We ran PBEsol on MgZrIrTl (F-43m) and found that its mean atomic volume is 18.0 Å³ per atom.